First-principles data

With r²SCAN, we obtain for Na9GdSi4S12 (C2, No. 5) a nearest neighbours (Si–S) of 2.10 Å, a nearest neighbours (Na–S) of 2.76 Å and a nearest neighbours (Gd–S) of 2.80 Å.